Simulation summary

WC-type MoN [P-6m2] was studied in DFT (PBEsol), where its N(E) within ~0.2 eV of EF equals 0.555 states/eV per atom and its average electron speed at the Fermi level equals 6.180 10⁵ m/s.